Calculated properties

With DFT (PBEsol), we obtain for monoclinic ordered Mg₀.₅Hg₀.₂₅Zn₀.₂₅S in Cm (-1.5% (010) biaxial strain) an energy at which optical absorption first reaches 10 per micrometre of 2.569 eV, a reflectance at 589 nm of 21.63 %, an index of refraction at 589 nm of 2.708, an Im(ñ) at 589 nm of 0.269, an index of refraction at 193 nm of 2.198 and an Im(ñ) at 193 nm of 1.703.